Crystal & Symmetry & Case & Method & Remark & Result \\
\hline
ZnReF₆ (112̄0) surface & No. 148 & film thickness 7.8 Å & GGA-PBEsol & - & EA 5.29 eV \\
ordered YTe₀.₅S₀.₅ & No. 160 & phosphorus incorporated on the tellurium sublattice (PTe), 1-in-13 replacement & r²SCAN+SOC & doubtful: the average over energy may be far from the value at the Fermi level itself, and can even change the other way & density of states within about 0.4 eV of the Fermi energy 0.217 states/eV per atom \\